DFT results

ferroelectric orthorhombic hafnium dioxide, Sc–Si defect pair (Sc_Hf–Si_Hf) by PBE0 (remark: the host may rearrange around Sc_Hf–Si_Hf(+1)) -> pairing energy ((Sc_Hf-Si_Hf) (q = +1) from Sc_Hf (q = 0) + Si_Hf (q = +1), > 0 is attractive) 0.26 eV
diamond cubic Si (space group Fd-3m), Sn on Si's site next to Sn on Si's site by r²SCAN -> pairing energy ((Sn_Si-Sn_Si) (q = 0) from Sn_Si (q = 0) + Sn_Si (q = 0), > 0 is attractive) -0.09 eV